First-principles data

Within DFT-PBEsol, ZrTa₂C (zirconium tantalum carbide) [No. 65] (+2% biaxial strain in the (001) plane) is found to have a lowest ω_opt(Γ) (< 0 if imaginary) of 112.7 cm-1.
Within DFT-PBEsol, GaAlP₂ (gallium aluminum phosphide) [No. 115] is found to have a lowest ω_opt(Γ) (< 0 if imaginary) of 116.5 cm-1, a lattice thermal conductivity (κ_xx + κ_yy + κ_zz)/3 at room temperature of 46.50 W/mK, a κ_L perpendicular to c at room temperature of 49.78 W/mK, a c-axis phonon thermal conductivity κ_ph at room temperature of 39.95 W/mK and an average lattice thermal conductivity of the isotopically pure crystal at room temperature of 47.57 W/mK.
Ga3AlBP5 [R3m] (-1.5% uniaxial strain along [11-20]) was studied in DFT-HSE06, where its lowest ω_opt(Γ) (< 0 if imaginary) equals 64.23 cm-1.
Within DFT-PBEsol, Al₂BP₃ [No. 156] (at 1.5 GPa) is found to have a lowest ω_opt(Γ) (< 0 if imaginary) of 84.93 cm-1, a lattice thermal conductivity (κ_xx + κ_yy + κ_zz)/3 at room temperature of 32.03 W/mK, a κ_L perpendicular to c at room temperature of 33.02 W/mK, a c-axis phonon thermal conductivity κ_ph at room temperature of 30.04 W/mK and an average lattice thermal conductivity of the isotopically pure crystal at room temperature of 32.18 W/mK.
HfTi₂AlB (hafnium titanium aluminum boride) [No. 123] was studied in PET-MAD-S 1.6 (machine-learned potential), where its lowest ω_opt(Γ) (< 0 if imaginary) equals 161.8 cm-1.
In₅N₂PAs₂ [No. 160] (+1.6% biaxial strain in the (0001) plane) was studied in DFT-r2SCAN, where its lowest ω_opt(Γ) (< 0 if imaginary) equals 34.00 cm-1.
Cu₃AsS₂Se₂ [No. 5] was studied in DFT-r2SCAN, where its lowest ω_opt(Γ) (< 0 if imaginary) equals 66.69 cm-1.
Within GAM, Al2NP [P3m1] (+1.6% biaxial strain in the (11-20) plane, other dimensions held) is found to have a lowest ω_opt(Γ) (< 0 if imaginary) of 162.5 cm-1.
Fe7Pt [Im-3m] was studied in SevenNet-0 (machine-learned potential), where its lowest ω_opt(Γ) (< 0 if imaginary) equals -67.74 cm-1.
BaAuZn2Si [I4mm] was studied in DFT-PBEsol, where its lowest ω_opt(Γ) (< 0 if imaginary) equals 80.90 cm-1.
Ba₂LuPdO₆ (barium lutetium palladium oxide) [No. 225] was studied in MACE-MPA-0 (machine-learned potential), where its lowest ω_opt(Γ) (< 0 if imaginary) equals 74.35 cm-1.
Cu₂SnSiS₄ [No. 121] (on the lattice of Cu2CoSiS4) was studied in DFT-PBEsol, where its lowest ω_opt(Γ) (< 0 if imaginary) equals -105.0 cm-1.
Within PET-OMat-S (machine-learned potential), LiO (lithium oxide) [No. 136] (+1.6% uniaxial strain along [100], other dimensions held) is found to have a lowest ω_opt(Γ) (< 0 if imaginary) of 164.8 cm-1.
When unstrained CdS (P63mc) is measured, the thermal conductivity is 15.9 W/(m K) (287 K). When unstrained CdS (greenockite, P63mc) is measured, the thermal conductivity is 14 W/(m K) (in the basal plane) and the thermal conductivity is 16 W/(m K) (along c). Within DFT-PBEsol, cubic CdS [No. 216] (-2% uniaxial strain along [001]) is found to have a lowest ω_opt(Γ) (< 0 if imaginary) of 229.8 cm-1, a lattice thermal conductivity (κ_xx + κ_yy + κ_zz)/3 at room temperature of 15.23 W/mK, a κ_L perpendicular to c at room temperature of 15.60 W/mK, a c-axis phonon thermal conductivity κ_ph at room temperature of 14.50 W/mK and an average lattice thermal conductivity of the isotopically pure crystal at room temperature of 16.05 W/mK.
Within DFT-HSE06, SrAg₂PbS₄ (strontium silver lead sulfide) [No. 121] is found to have a lowest ω_opt(Γ) (< 0 if imaginary) of 53.55 cm-1.
cubic ZnS (+1.6% biaxial strain in the (110) plane) was studied in Stillinger-Weber (force field), where its lowest ω_opt(Γ) (< 0 if imaginary) equals 463.7 cm-1.